DFT results

| crystal | space group | method | ΔH_f [eV atom⁻¹] |
|---|---|---|---|
| Ba2TiReO6 | Fm-3m | DFT-HSE06 | -2.69 |